Simulation summary

With r2SCAN on r2SCAN+rVV10 geometries, we obtain for a free-standing (10-11) film of 6 cation layers cut from hexagonal (P-3m1) La2O3 (indexing cell 3.9 × 3.9 × 6.1 Å, surface cell 2×1, H2O coverage per face: 5 per 55 Å²) (remark: not checked against measurements; sensitive to the arrangement of H) a magnitude of the vacuum potential step across the slab of 0.01 eV.

Calculations on solute Ca atoms in tetragonal NTi2 [#136] (chemical potentials bounded by the elemental phases or spontaneous vacancy formation, competing compounds not considered) with optB86b-vdW on r2SCAN geometries (remark: the same calculation in r2SCAN missed its lab check) yield an activation energy for Ti-vacancy-mediated diffusion at equilibrium under Ti-rich conditions, referenced to the most stable site of 5.89 eV and a N-rich equilibrium activation enthalpy of diffusion via V_Ti, with its most stable site as the zero of energy of 3.72 eV.

Calculations on B_i in amorphous Ni50Ta50 (inserted into the largest voids, then relaxed, average over sites) with r²SCAN (remark: not checked against measurements; a learned potential made the glass) yield a heat of solution relative to bulk B of -0.99 eV and a solution energy at the saddle point of the lowest-barrier hop, relative to bulk B of 0.10 eV.

Calculations on cyclo[C(CH3)(Si)CHCHCHCH] adsorbed on Si-terminated HfSi(210) (axes b < c < a) with rev-vdW-DF2 (remark: some starts fell apart, so it may be short-lived) yield a shortest Si(adsorbate)–Si(surface) bond length of 2.44 angstrom, a smallest bond length between Si of the adsorbate and Hf of the surface of 2.63 angstrom, a smallest bond length between C of the adsorbate and Hf of the surface of 2.63 angstrom, a largest C-C bond length inside the adsorbate of 1.52 angstrom and a d(C–Si) in the adsorbate of 2.02 angstrom.

With B3LYP-D4/C-PCM with no outer waters, we obtain for [Ce(C4H4O4)(H2O)8]+ in water (capped square antiprismatic, doublet, ligand bound by 1 carboxyl O; ligand, in any protonation state: succinate) a largest harmonic vibrational wave number ν̃ of 3842 cm-1.

Calculations on an F atom (bonded to Si of the surface; one of 3 alike) of reacted ClF3 (split into Cl (on Si) and 3 × F (on Si)) on Si(100)-p(2×2) (clean, buckled dimers) (areal coverage of 0.85 per square nanometer) with HSE06 ΔSCF on r2SCAN+rVV10 geometries (remark: not checked against measurements; other products may be lower) yield a F 1s core-level shift vs. the mean of the 3 F atoms bonded to Cl in gas-phase ClF3 of -2.71 eV.

Calculations on the complex formed by a hafnium substitutional on aluminum and a zirconium substitutional on aluminum in AlN (charge +1, spin 1/2, about C1 symmetry, nucleus: Al with 4 N at 1.88 to 1.90 Å, 5.43 Å from the atom with the most spin, mean of 2 alike) with PBEsol on HSE06 geometries yield a ²⁷Al nuclear quadrupole coupling constant (NQCC) of 2.56 MHz and a spin density integrated over the atom's Voronoi cell of 0.004 electrons.

Calculations on a Zn atom (bonded to 4 O; 3.10 Å from the defect) at an O vacancy holding one H (charge -1; as H on metal; the missing O was bonded to 1 In and 2 Ga; nearest metals Ga at 1.6 Å, In at 1.7 Å, Ga at 2.1 Å, In at 3.5 Å and In at 3.6 Å) in a-InGaZnO (In:Ga:Zn = 4:1:1) with LAK on r2SCAN geometries (remark: such values missed their lab check; a learned potential made the glass; it may ionize in a larger cell; metals trap two of the electrons, and in HSE06 such forms are almost never as stable as charge +1; the sign means little, as η is near 1) yield a ⁶⁷Zn NMR quadrupolar coupling parameter C_Q of -21.7 MHz.

Calculations on an ordered monolayer of the phosphonic acid C6H7O3P (R-PO(OH)2 → RPO3H* + ½ H2, R = phenyl) on bare Re(0001) (4.36 molecules per nm², 2 per cell) with rev-vdW-DF2 (remark: this kind of calculation missed its lab check; such changes were mostly too negative) yield a work function shift relative to the uncoated surface of -2.70 eV.

With PBEsol ΔSCF on HSE06 geometries, we obtain for a C atom (bonded to 4 Si at 1.85 to 2.14 Å; 3.0 Å from the defect's centre; 3.8 Å into the 4H-SiC from the interface) at a C vacancy (charge -2; 5.6 Å into the 4H-SiC from the interface) in a stack of SiO2-covered 4H-SiC(1-100) (remark: atoms' shifts narrowly missed their lab check; one small model of the interface) an EB(C 1s, with defect) − EB(C 1s, same atom without defect) of -1.33 eV, an initial-state contribution to the C 1s core-level shift relative to the same atom without the defect of -1.13 eV and a core-hole screening contribution to the C 1s shift with respect to the same atom in the absence of the defect of -0.20 eV.

With rev-vdW-DF2, we obtain for the reaction CH3OH* → CH3* + OH* on Al/Cu-terminated η2-CuAl(001) (axes b < c < a) a C-O separation at the saddle point for the dissociating bond of 2.10 angstrom, a ν_imag of the transition state (magnitude, slab frozen) of 417 cm-1, a q_Bader(ads) at the TS of -0.65 e and a ZPVE correction to the forward barrier height of -0.15 eV.

Calculations on S on O's site next to Ta on Hf's site in monoclinic HfO2 [P21/c] (charge 0, spin 1/2, on the O site with 3 Hf at a mean 2.08 Å, about C1 symmetry, nucleus: O with 1 Ta at 2.11 Å and 3 Hf at 2.15 to 2.24 Å, 2.11 Å from the atom with the most spin) with DD-PBE0 on HSE06 geometries yield an a_iso(¹⁷O) of -0.53 MHz, an electron–nuclear dipolar coupling constant T for ¹⁷O (A∥ = A_iso + 2T) of -3.05 MHz, an eQV_zz/h at the ¹⁷O nucleus of 0.97 MHz and a spin density integrated over the atom's Voronoi cell of 0.028 electrons.